crystal & symmetry & case & functional & closest gold–nitrogen distance, charge state -2 [Å] & displacement of Au from the lattice site in charge state -2 [Å] \\
\hline
wurtzite GaN & P6$_{3}$mc, hexagonal & gold-for-gallium substitution & HSE06 hybrid DFT & 2.13 & 0.39 \\